Task: estimate the r2SCAN meta-GGA result for MgCu4Sn-type PrMgNi4 (remark: 4f moments left out; the magnetic order is undecided).
Answer: largest atomic moment 0.23 μB, magnetisation 0.09 T, size of the spin polarisation at Fermi level 51 % and lead of parallel spins over the best other order 3 meV per magnetic atom

Task: estimate the r2SCAN meta-GGA result for tetragonal Eu4MgC3P2 (space group I-4m2, tetragonal) (remark: the magnetic order is undecided).
Answer: largest atomic moment 6.82 μB, magnetisation 1.59 T, size of the spin polarisation at Fermi level 100 % and lead of parallel spins over the best other order 2 meV per magnetic atom

Task: estimate the RPBE result for cubic FeCoSb (space group F-43m, cubic) (compare: mixture).
Answer: volume in RPBE 16.81 Å³ per atom, formation energy in RPBE -0.015 eV per atom and largest moment on an atom in RPBE 2.99 μB

Q: What does r2SCAN meta-GGA give for monoclinic La2Mo3O12 (lanthanum(III) molybdate) (space group C2/c, monoclinic)?
A: The density is 4.87 g/cm³, the energy above competing phases is -7 meV/atom and the cohesive energy is 6.20 eV/atom.
In the lab, it shows a density of 4.77 g/cm³ (given as specific gravity).

Task: estimate the r2SCAN+rVV10 result for AgCu2VTe4 (space group P-42m).
Answer: density 6.13 g/cm³, energy above competing phases 29 meV/atom and cohesive energy 3.54 eV/atom

Q: What does r2SCAN meta-GGA give for tetragonal MgHf2TaN4 (space group P4/mmm, tetragonal)?
A: The volume is 11.0 Å³/atom.

Task: estimate the r2SCAN+D4 result for triclinic CuGa2O3(OH) (space group P1, triclinic).
Answer: volume 11.7 Å³/atom

Q: What does r2SCAN meta-GGA give for hexagonal BaCuH(10-13) (space group P63/mmc, hexagonal)?
A: The work function is 2.30 eV.